Within r²SCAN-D4/SMD//B3LYP-D4 with no outer waters, the aqueous conversion of [Ba(C2O4)(H2O)8] (tricapped trigonal prismatic, singlet, ligand bound by 1 carboxyl O) to [Ba(C2O4)(H2O)5] (pentagonal bipyramidal, singlet, ligand bound by 2 carboxyl O) (balanced by liquid water; ligand, in any protonation state: oxalate) (remark: not checked against measurements) is found to have a standard Gibbs free energy change at 25 °C of -4.2 kJ mol⁻¹.

Within ωB97M-V/SMD//B3LYP-D4 with 12 explicit outer waters and a learned potential's vibrations, the aqueous conversion of [Co(C7H3NO4)(H2O)3] (octahedral, quartet, ligand bound by 2 carboxyl O and 1 ring N) to [Co(C7H3NO4)(H2O)4] (octahedral, quartet, ligand bound by 1 carboxyl O and 1 ring N) (balanced by liquid water; ligand, in any protonation state: dipicolinate) (remark: not checked against measurements; unsure by about 10 kJ/mol) is found to have a standard Gibbs free energy change at 25 °C of 10.0 kJ mol⁻¹.